Computed values

| Compound | Space group | Method | Result |
|---|---|---|---|
| CsI$_{4}$Sc | I$\bar{4}$ | DFT-HSE06 | computed direct gap E<sub>g</sub>^dir 4.10 eV |
| Ti<sub>2</sub>TaN | R-3m | DFT-r2SCAN | net spin moment 0.00 Bohr magnetons per atom |
| CaMgZr<sub>2</sub>N<sub>4</sub> | R-3m | r2SCAN, of the electrons alone, at long wavelengths | refractive index (RI) 2.848; birefringence magnitude 0.357 |
| Nb<sub>4</sub>CoBe | P4/mbm | DFT-r2SCAN | density ρ 8.04 g/cm3; formation energy with respect to competing phases 33 meV per atom; cohesive energy E<sub>c</sub> 5.80 eV/atom; DOS at the Fermi level 0.93 per eV per atom |